DFT results

Within r2SCAN+D3(BJ)-ATM, Hg<sub>Ti</sub><sup>0</sup> in tetragonal TiHg<sub>2</sub>Cd (P4/mmm) (32 atoms per supercell, pure elements as reference) (remark: doubtful: it includes the strain energy of another functional's geometry) is found to have a ΔE<sub>f</sub> of 0.7 eV.
BaNi3Ga2 (P-1) was studied in SOGGA, where its DOS within ~0.4 eV of E<sub>F</sub> equals 0.710 states/eV per atom.
Within DFT-HSE06, IrNi4 (I4/m) is found to have a net magnetic moment μ of 0.8 Bohr magnetons per atom.
Within DFT-HSE06, cubic ordered Sc<sub>0.75</sub>Ga<sub>0.25</sub>N (P-43m) is found to have an average volume per atom of 14 Å³/atom.
Within DFT-PBEsol, monoclinic SrPO<sub>3</sub>F(001) surface (P2<sub>1</sub>/c) (t<sub>film</sub> = 10.3 Å) is found to have an ionization potential of 6.9 eV.
Within DFT-HSE06, Ag substituting for Pd (site 2 of 2) in NaPd3Ge2 (Imma) (1 in 18) is found to have a DOS within ~0.4 eV of E<sub>F</sub> of 0.162 states/eV per atom.
monoclinic Ag<sub>2</sub>Ga<sub>2</sub>STe<sub>3</sub> (C2) was studied in DFT-HSE06, where its length of lattice vector a equals 13.05 Å, its b equals 6.293 Å, its length of lattice vector c equals 6.162 Å, its calculated density equals 5.648 g cm⁻³, its mean distance to the closest neighbouring atom equals 2.502 Å and its conventional unit-cell parameter β equals 116.5 °.
monoclinic La<sub>4</sub>RhIn (C2/c) was studied in r2SCAN+SOC, where its DOS within ~0.4 eV of E<sub>F</sub> equals 0.946 states/eV per atom.
tetragonal Pd<sub>6</sub>CuAs (I4/mmm) was studied in DFT-r2SCAN, where its DOS within ~0.2 eV of E<sub>F</sub> equals 0.560 states/eV per atom.
tetragonal TaNi<sub>4</sub>P<sub>2</sub>(001) surface (P4<sub>2</sub>/mnm) (t<sub>film</sub> = 7.0 Å) was studied in DFT-r2SCAN, where its surface energy equals 2.1 J/m^2.
monoclinic Pt<sub>3</sub>S<sub>4</sub>Te<sub>2</sub> (C2/m) was studied in DFT-r2SCAN, where its computed band gap equals 0.0 eV.
V<sub>Sb</sub><sup>0</sup> (site 2 of 3) in monoclinic Sb<sub>3</sub>AsTe<sub>3</sub> (C2/m) (42-atom simulation cell) was studied in DFT (LDA), where its DOS within ~0.4 eV of E<sub>F</sub> equals 0.336 states/eV per atom.
Within PET-OMat-S (machine-learned potential), Nb<sub>Mo</sub><sup>0</sup> in rhombohedral NbMoSe<sub>4</sub> (R3m) (24 atoms per supercell, pure elements as reference) (remark: doubtful: it includes the strain energy of another functional's geometry) is found to have a ΔE<sub>f</sub> of -0.6 eV.
Within DFT-HSE06, monoclinic Cs<sub>2</sub>BaCd<sub>2</sub>O<sub>4</sub>(010) surface (C2/m) (t<sub>film</sub> = 4.0 Å) is found to have a computed band gap of 2.7 eV.
Within DFT (LDA), V8O (P42/mnm) is found to have a DOS within ~0.4 eV of E<sub>F</sub> of 0.927 states/eV per atom.
The (110) surface of SnHgS2 (P-1) (9.2 Å film) was studied in DFT-HSE06 (remark: doubtful), where its electron work function equals 4.8 eV.